Computed values

At the DD-RSH-CAM level, the V$_{\mathrm{O}}$ defect in Ta$_2$O$_5$ (Cm, #8) (position 2a, x/a = 0.32, y/b = 0, z/c = 0.16) (remark: further charges may be stable) shows a transition level above valence band (+2/0) of 4.64 eV and a transition level below conduction band (+2/0) of 1.13 eV.